DFT results

| Crystal | Space group | System | Theory | Work function [eV] |
|---|---|---|---|---|
| (001)-oriented Mg4Ag5In surface | P4/mmm, tetragonal | - | r2SCAN | 4.21 |
| FeCoP | Pnma | (001) surface | r2SCAN | 4.48 |
| (101)-oriented Sc6Rh2In surface | Immm, orthorhombic | - | r2SCAN | 3.91 |
| (21-30)-oriented HfTiAl surface | P63/mmc, hexagonal | - | r2SCAN | 4.07 |
| (01-18)-oriented Sb8Te3 surface | R-3m, rhombohedral | - | r²SCAN+D4 | 4.24 |
| (010)-oriented ZrNb2C2 surface | Immm, orthorhombic | - | r2SCAN | 3.68 |
| (100)-oriented CaCu6In6 surface | Immm, orthorhombic | - | r2SCAN | 4.04 |
| (101)-oriented Ta4Pd3Te16 surface | C2/m, monoclinic | - | r²SCAN+rVV10 | 4.83 |
| (221)-oriented Nb4NiSi surface | P4/mcc, tetragonal | no spin | r2SCAN | 4.10 |
| (110)-oriented Y2Al3Si4 surface | Cmce, orthorhombic | - | r2SCAN | 3.84 |
| (10-11)-oriented Mg2IrCu3 surface | R-3m, rhombohedral | - | r2SCAN | 3.57 |
| (110)-oriented CoBe3 surface | I4/mmm, tetragonal | - | r2SCAN | 4.92 |
| (21-30)-oriented Ti3Pb surface | P63/mmc, hexagonal | - | r2SCAN | 3.97 |
| (201)-oriented InHf6N3 surface | P21/m, monoclinic | - | PBEsol | 4.08 |
| (103)-oriented CaIrGe2 surface | Immm, orthorhombic | - | r2SCAN | 3.69 |
| (210)-oriented Pt2Cu surface | Pnma, orthorhombic | - | r2SCAN | 5.46 |
| (0001)-oriented Rh3BSb surface | P63/mmc, hexagonal | - | r2SCAN | 4.54 |
| (023)-oriented Ti4GaN2 surface | Cmcm, orthorhombic | - | r2SCAN | 3.59 |
| YCo3Ni2 | P6/mmm | (20-21) surface | r2SCAN | 3.92 |
| (103)-oriented ZrPdGa2 surface | Pnma, orthorhombic | - | r2SCAN | 4.13 |
| (010)-oriented TbY2Pd surface | Pnma, orthorhombic | - | r2SCAN | 2.89 |
| (100)-oriented Ho2SnTe surface | I41/amd, tetragonal | - | r2SCAN | 3.92 |
| CoSn | P6/mmm | (10-10) surface | r2SCAN | 4.32 |
| TbMn6Ge6 | P6/mmm | (10-11) surface | RPBE | 4.37 |
| (11-20)-oriented LiY3Zn2 surface | P-3m1, trigonal | - | r2SCAN | 3.44 |
| (013)-oriented SrAg2In2 surface | Pnma, orthorhombic | - | r2SCAN | 3.56 |
| Er2Co2Sn | Cmmm | (010) surface | r2SCAN | 4.13 |
| (110)-oriented ThOs2SiC surface | Cmcm, orthorhombic | - | r²SCAN+rVV10 | 3.04 |
| TaPd2 | Immm | (015) surface | r2SCAN | 4.63 |
| (113)-oriented MnNi2 surface | P4/mmm, tetragonal | - | r2SCAN | 4.67 |
| Mn3Fe2Si3 | P63/mcm | (0001) surface | r2SCAN | 4.03 |
| (210)-oriented A15 Nb3Os surface | - | - | r2SCAN | 4.14 |